| formula | symmetry | case | functional | remark | result |
|---|---|---|---|---|---|
| AgCu3Ni2Sn2 | #166 | (11-20) slab, 10.7 Å thick | BEEF-vdW | - | density of states within about 0.2 eV of the Fermi level 0.420 states/eV per atom |
| MgZr6Bi2 | #189 | (10-10) slab, 13.5 Å thick | DFT-r2SCAN | - | surface energy 1.42 J/m2 |
| K2UO4 | #139 | (001) slab, 19.8 Å thick | DFT-HSE06 | - | mean distance to the nearest neighbour 2.224 Å; distance between the film's outermost nuclei 17.03 Å; shortest distance between two atoms 1.883 Å |
| HfAgZn | #187 | (11-20) slab, 9.0 Å thick | DFT-PBEsol | - | work function 4.59 eV |
| Y2H2BrI3 | #156 | neutral vacant I site (site 1 of 3), relative to the pure elements, supercell of 32 atoms | DFT (LDA) | doubtful: it includes the strain energy of another functional's geometry | defect formation energy 3.68 eV |
| CrMnFeGa | F-43m | neutral H interstitial, 32-atom cell | DFT-HSE06 | - | density of states within about 0.4 eV of the Fermi level 0.350 states/eV per atom |
| CeIrAlH2 | #194 | substitutional F on the H site, sublattice concentration 1/12 | DFT-r2SCAN | doubtful: it includes the strain energy of another functional's geometry | substitution energy -2.71 eV |
| Al6AsSb5 | #25 | neutral As-on-Al antisite (site 4 of 4), relative to the pure elements, supercell of 48 atoms | DFT-PBEsol | - | defect formation energy 1.41 eV |